Ru2Ni2CaBaGe4 (#21)
functional: r2SCAN meta-GGA
mean distance from Ba to its 16 nearest neighbours: 3.394 Å